When Zr<sub>4</sub>Co<sub>7</sub>Ge<sub>6</sub> in Im-3m ((001)-plane biaxial strain: -1.6%) is calculated with DFT-LDA, the density of states within about 0.4 eV of the Fermi level is 0.498 states/eV per atom.